DFT results

Q: What does r²SCAN+rVV10 give for a freestanding (001)-oriented film of SnO2 in the α-PbO2 structure (Pbcn, 6 cation layers thick) (Miller indices referred to a 4.7 × 5.7 × 5.2 Å cell, clean surface) (remark: not checked against measurements)?
A: The surface energy per unit area (mean of both faces) is 1.94 J m-2, the energy difference ΔE relative to the bulk tetragonal rutile (P42/mnm) phase is 587.9 meV per cation, the energy of the bulk counterpart above bulk rutile (P42/mnm) is 41.3 meV per cation and the magnitude of the vacuum-level step across the film is 0.00 eV.

Q: What does HSE06 on r²SCAN geometries give for interstitial Tl in amorphous InGaZnO4 (defect charge +1, EF at mid-gap, mean over cells (lowest-energy site in each)) (remark: not checked against measurements; a learned potential made the glass; charge or spin leaves the guest in some cells; an electronic state is unsure)?
A: The solution energy with a gas-phase Tl atom as reference is -2.40 eV.

Task: estimate the RPBE//rev-vdW-DF2 result for the reaction SiF* → F* + Si* on Si-terminated NbSi2(10-12) (remark: the surface itself rearranges).
Answer: activation barrier relative to the adsorbed reactant 1.42 eV

Q: What does HSE06 ΔSCF give for a Ga atom (bonded to 4 N at 1.89 to 2.20 Å; 2.0 Å from the defect's centre; 3.2 Å into the GaN from the interface at the N face (000-1) of GaN) at interstitial H (charge +1; 5.2 Å into the GaN from the interface at the N face (000-1) of GaN) in a stack of polar-oriented GaN with SiO2 overlayers (remark: atoms' shifts narrowly missed their lab check; one small model of the interface)?
A: The Ga 2p XPS chemical shift relative to the average binding energy inside defect-free GaN is 1.10 eV.

Task: estimate the HSE06 on r²SCAN geometries result for a Ga atom (bonded to 5 O at 1.83 to 2.06 Å) in Ga2O3 (amorphous) (quenched sample no. 3, free of defects) (remark: such values missed their lab check; a learned potential made the glass).
Answer: ⁷¹Ga quadrupole coupling C_Q (eQV_zz/h) -11.8 MHz

Task: estimate the DFT (LDA) result for (Li, P)-codoped w-AlN with Li on 12.5% and P on 12.5% of cation sites (cell and ions relaxed to zero stress, single Al36Li6P6N48 SQS cell).
Answer: √(C33^D/ρ) 9.34 km/s

Task: estimate the RPBE on rescaled r²SCAN geometries result for a free-standing 2.23 nm thick (110) film of Mo (Im-3m) (10 atomic layers, 300 K, current along [001]) (remark: not checked against measurements).
Answer: G_ball/W (ΔEF = -0.2 eV) 36.3 G₀/nm, G_ball/W (ΔEF = -0.1 eV) 36.3 G₀/nm, G_ball/W (ΔEF = +0.1 eV) 38.7 G₀/nm and G_ball/W (ΔEF = +0.2 eV) 41.3 G₀/nm

Q: What does ωB97M-V/C-PCM//B3LYP-D4 give for Si–H oxidation in SiH(GeH3)2–H (SiGe model cluster) by HO2⁻(aq) (reactants plus 3 explicit H2O, etchant conc. 1 M, multistep oxidative route) (remark: this method missed its lab check)?
A: The Gibbs free energy barrier at 25 °C (largest rise from the reactants or any preceding minimum) is 78.8 kJ mol⁻¹ and the lg(k/s⁻¹) per bond from Eyring theory at 25 °C and c(etchant) = 1 mol/L is -1.0.

Q: What does hybrid DFT (HSE06) give for Au on Hf's site in monoclinic HfO2 (P21/c) (charge -2, spin 1/2, about C1 symmetry, nucleus: O with 3 Hf at 2.08 to 2.22 Å and 1 Au at 2.09 Å, 2.09 Å from the atom with the most spin)?
A: The integrated p spin density inside the atomic PAW sphere is 0.060 electrons.

Task: estimate the DFT (r2SCAN) result for an O atom (bonded to 1 Ga and 2 Zn; 2.76 Å from the defect) at interstitial H (charge -1; as H on metal; nearest metals Ga at 1.5 Å, Zn at 2.2 Å, Zn at 2.3 Å, Zn at 2.9 Å and Zn at 3.4 Å) in amorphous GaZnO_x (Ga/Zn = 1/2) (remark: such values missed their lab check; a learned potential made the glass; usually not the lowest form at this charge; the sign means little, as η is near 1).
Answer: C_Q(¹⁷O) 3.97 MHz and electric field gradient asymmetry parameter 0.91

Task: estimate the LDA on r²SCAN+rVV10 geometries result for a vacuum-separated ZrO2 (001) slab containing 6 cation planes and constructed from the non-centrosymmetric orthorhombic structure (space group Pca2_1) (polar axis along c, 1×2 supercell (53 Å²) with 2 OH⁻ adsorbed on the positive surface and 2 H⁺ on the negative surface, 1 Sr substituting for Zr and 1 oxygen vacancy, dopants in the outermost cation layer of the positive polar surface) (remark: not checked against measurements).
Answer: dopant formation energy with rock-salt SrO as source and monoclinic ZrO2 as sink -1.236 eV per Sr

Task: estimate the r²SCAN+rVV10 result for a Ga dangling-bond centre with two As and one O neighbours near the interface of Al2O3 and cation-terminated In0.5Ga0.5As(001) (0.5 Å into the In0.5Ga0.5As from interface 2, the lower cation-terminated (001) face of In0.5Ga0.5As against Al2O3, total charge 0, reaction: Ga• + H2 → Ga-H + H) (remark: one path at one site in one model; the released atom ends up bonded, not free; the end is hardly a minimum; not checked against measurements).
Answer: reverse barrier 0.02 eV

Q: What does ωB97M-V//PBE0-D3(BJ) give for the gas-phase reaction Y(NEtMe)3 + NH3 → Y(NH2)(NEtMe)2 + HNEtMe (remark: not checked against measurements; the saddle lies below the separated products; the reactants first form a complex; the barrier from the reactants' complex may be much higher)?
A: The ΔH^‡ at 298 K for one step, referenced to isolated reactants is -59.7 kJ mol⁻¹, the Δ‡G (one step, 298 K, 1 bar, from separated reactants) is -16 kJ mol⁻¹, the Δ‡G (one step, 500 K, 1 bar, from separated reactants) is 14 kJ mol⁻¹ and the Δ‡G (one step, 700 K, 1 bar, from separated reactants) is 43 kJ mol⁻¹.

Task: estimate the r²SCAN-D4//ωB97X-D3(BJ) result for the gas-phase dissociative ionization e⁻ + HfF2(NMe2) → HfF(NMe2)⁺ + F + 2 e⁻ (remark: not checked against measurements).
Answer: thermodynamic threshold energy at 0 K 13.31 eV

Task: estimate the RPBE result for In_5/TiN(100) (clean surface) (unreacted with the surface) (remark: the same calculation in r2SCAN+rVV10 missed its lab check; a larger cell may hold a lower, longer shape).
Answer: energy of the heaped or upright form less the flat-lying form 0.08 eV

Task: estimate the LAK result for B33 ZrAl (r2SCAN-relaxed structure, a < c < b).
Answer: ballistic conductance per unit area across the (001) plane 0.407 ×10¹⁵ S/m², ballistic conductance per unit area across the (100) plane 0.814 ×10¹⁵ S/m², ballistic conductance per unit area across the (010) plane 0.399 ×10¹⁵ S/m², ballistic conductance per unit area across the (110) plane 0.790 ×10¹⁵ S/m², ballistic conductance per unit area across the (101) plane 0.713 ×10¹⁵ S/m² and ballistic conductance per unit area across the (011) plane 0.407 ×10¹⁵ S/m²

Q: What does rev-vdW-DF2 give for IrO3 adsorbed on Ir(211) (remark: this method missed its lab check on binding energies)?
A: The harmonic Gibbs free energy of adsorption at 10 Pa and 200 °C is -3.09 eV, the harmonic Gibbs free energy of adsorption at 10 Pa and 300 °C is -2.81 eV and the harmonic Gibbs free energy of adsorption at 10 Pa and 400 °C is -2.52 eV.

Q: What does r²SCAN with HSE06 band edges give for a silver substitutional on tantalum (AgTa) in B-tantalum pentoxide (remark: a further charge may be stable)?
A: The lower limit of the stable charge states is -4 e.

Task: estimate the hybrid DFT (HSE06) result for germanium ad-atom on a single freestanding sheet of 2H-phase WSe2 (remark: not checked against measurements).
Answer: formation energy when neutral (from diamond-structure Ge) 2.98 eV

Q: What does ωB97X-D3(BJ) give for AlH(CH3)2 + SiH2Cl2 → AlH(CH3)Cl + SiH2ClCH3 (gas-phase ligand exchange)?
A: The length of the reacting Al–C bond in the first reactant is 1.95 Å, the Mayer bond order in reactant 1 of the Al–C bond involved in the reaction is 1.06, the Hirshfeld atomic charge on aluminum in reactant 1 is 0.55 e, the r(Si-Cl) for the reacting bond of reactant 2 is 2.04 Å, the Mayer's bond order for the reacting silicon-chlorine bond in the second-listed reactant is 1.18 and the Hirshfeld (stockholder) charge of silicon in the second reactant is 0.35 e.

Q: What does LC-ωPBE-D3(BJ)/SMD//B3LYP-D4 give for the reaction of H2SO4 with WO2(OH)–OWO2OH (model compound for WO3) that cleaves the W–O linkage in aqueous solution (pathway with the new ligand coordinating to the metal first, 3 additional explicit waters, preformed etchant complex at 1 mol/L) (remark: this method missed its lab check; includes the metal's uptake of water; the metal may hold too few waters; forms with a further bridge, which can be much lower, were left out)?
A: The ΔG of the product complex vs. separated reactants (25 °C) is 3.6 kJ mol⁻¹.

Task: estimate the r²SCAN+rVV10 result for a ferroelectric o-phase (Pca21) Hf0.5Zr0.5O2 (001) layer between two grounded Mo (110) contacts (8 cation planes thick, ordered alloy, bcc Mo strained to fit the film, abrupt single-domain model, polarization counted from cubic fluorite, polarized from bottom to top, with one O vacancy between cation planes 5 and 6 from the bottom, on a site that is threefold in the bulk, one per 79 Å², neutral cell, planes counted from the interface that the polarization points away from) (remark: not checked against measurements; the defect is spread over several sites).
Answer: average atoms-in-molecules (AIM) charge per cation in cation layer 7 2.65 e and average atoms-in-molecules (AIM) charge per cation in cation layer 8 2.20 e

Q: What does r²SCAN+rVV10 give for NH3 over fluorinated c-In2O3(111) (bixbyite, 10.1 F per nm²) (non-dissociative adsorption, θ = 0.56 nm⁻²) (remark: one of several forms of this termination; a bond of the surface opens)?
A: The d_min(N_ads-In_surf) is 2.20 Å, the shortest H···F hydrogen-bond distance (adsorbate N-H donor) is 1.83 Å and the maximum adsorption-induced N–H bond length change is 0.017 Å.

Q: What does PBE0-D3(BJ) give for gaseous PMe2Ph?
A: The dipole moment of the molecule, μ is 1.27 D, the energy of the highest-lying occupied molecular orbital is -6.23 eV, the calculated E_gap (HOMO-LUMO) is 5.72 eV, the E_ZPVE is 438.3 kJ mol⁻¹, the standard molar entropy S°_m(298 K) is 400 J/(mol K) and the harmonic wavenumber of the most intense infrared absorption is 718 cm^-1.

Task: estimate the DFT (r2SCAN) result for an O atom (bonded to 1 In, 1 Ga and 2 Zn; 3.91 Å from the defect) at interstitial H (charge -1; as a hydroxyl; nearest metals Ga at 2.2 Å, Zn at 2.3 Å, Ga at 2.7 Å, Ga at 2.7 Å and In at 3.0 Å) in InGaZnO4 (amorphous) (remark: such values missed their lab check; a learned potential made the glass; metals trap two of the electrons, and in HSE06 such forms are almost never as stable as charge +1).
Answer: C_Q(¹⁷O) -2.39 MHz and electric field gradient asymmetry parameter 0.72

Q: What does ωB97X-D3(BJ) give for the gas-phase reaction Mo(cyclo[CH2CHCHCHCHCHCH])(CO)2 + SiH3NHSiH3 → MoH(cyclo[CH2CHCHCHCHCHCH])(N(SiH3)2)(CO)2 (second reactant: a molecular model of an imide bridge; surface modeled: silicon nitride)?
A: The reaction entropy ΔSr (298 K, 1 bar) is -202.7 J/(mol K) and the ΣZPE(products) − ΣZPE(reactants) is 0.7 kJ mol⁻¹.

Q: What does transition-state theory on r²SCAN+rVV10 give for the etch step HF(g) → F (on 2 Cu) + H (on 2 Cu) (HF breaking its H-F bond) on clean (100) surface of copper (A = 1.01 nm² per surface cell) (remark: not checked against measurements)?
A: The log10(rate/s⁻¹) per free site, from the gas at 1 Torr and 25 °C is 1.9, the log10(rate/s⁻¹) per free site, from the gas at 1 Torr and 250 °C is 2.5, the log10(rate/s⁻¹) per free site, from the gas at 1 Torr and 600 °C is 2.9, the base-10 logarithm of the forward rate constant in s⁻¹ at 25 °C, with the adsorbed state as the initial state is 6.4, the base-10 logarithm of the forward rate constant in s⁻¹ at 250 °C, with the adsorbed state as the initial state is 8.5 and the base-10 logarithm of the forward rate constant in s⁻¹ at 600 °C, with the adsorbed state as the initial state is 9.7.

Q: What does transition-state theory on HSE06-D3(BJ)//r²SCAN+rVV10 give for the reaction O-H* + MoCl5 → O-MoCl4* + HCl at a full inhibitor layer of butyltrihydroxysilane (bound by Si(nBu)(OH)3 + OH* → SiC4H11O3* + H2O; 3.6 per nm²), less one molecule per cell, on a-Al2O3 with an OH site density of 7.2 sites/nm² (1.11 nm² supercell, gas pressure 10 Pa) (remark: not checked against measurements; a product has no bond to the surface, and might desorb; an unconfirmed saddle; one patch of a glass that a learned potential made; the reference layer relaxed to a lower form; the separated products may be too high; the slab has a lower form; with estimated vibrations)?
A: The log10 of the site-normalized net reaction rate in s⁻¹ at 250 °C, with competing channels neglected is 4.1, the log10 of the site-normalized net reaction rate in s⁻¹ at 400 °C, with competing channels neglected is 4.1 and the log10 of the site-normalized net reaction rate in s⁻¹ at 550 °C, with competing channels neglected is 4.0.

Task: estimate the r²SCAN + harmonic transition-state theory result for a regular O atom near the interface of amorphous Al2O3 on ZnO(11-20) (3.5 Å into the amorphous Al2O3 from interface 2, total charge +1, reaction: O-H → H on another O, sought towards the channel's middle) (remark: one path at one site in one model; the bonds that change differ from those named; only H's modes are counted; no tunnelling; not checked against measurements).
Answer: kf,H/kf,D at 125 °C 3.7, kf,H/kf,D at 400 °C 2.3, ratio of reverse rate constants for H and D, kr(H)/kr(D), at 125 °C 2.3 and ratio of reverse rate constants for H and D, kr(H)/kr(D), at 400 °C 1.8

Q: What does r²SCAN+rVV10 give for TiO2 in the rutile structure (I-4 phase, (001) film under 50% of the coherent epitaxial strain for MoO2) (remark: not checked against measurements)?
A: The mean bond distance around Ti is 1.954 Å, the shortest Ti–ligand distance is 1.871 Å, the effective coordination number (ECoN) of Ti is 5.6, the max. Ti displacement from ideal site is 0.15 Å and the max. O displacement from ideal site is 0.02 Å.

Task: estimate the DFT (r2SCAN) result for the intrinsic-type stacking fault on the (111) plane of zinc sulfide (F-43m) (3% tensile strain normal to the plane, including the work done against the constant normal stress, periodic repeat of 45 Å) (remark: not checked against measurements; a shift away from the gap comes only from the repetition).
Answer: calculated bandgap narrowing -0.005 eV, ΔEv relative to the perfect crystal 0.003 eV and ΔEc relative to the perfect crystal (positive = higher in energy) 0.008 eV

Q: What does HSE06 on r²SCAN geometries give for a Zn atom (bonded to 4 O; to 3 O without the defect; 2.39 Å from the defect) at interstitial H (charge -1; as a hydroxyl; nearest metals Zn at 2.3 Å, Zn at 2.4 Å, Zn at 2.5 Å, In at 2.8 Å and Zn at 3.0 Å) in amorphous In-Zn oxide (In:Zn = 1:2) (remark: such values missed their lab check; a learned potential made the glass; metals trap two of the electrons, and in HSE06 such forms are almost never as stable as charge +1)?
A: The ⁶⁷Zn NMR quadrupolar coupling parameter C_Q is 14.1 MHz.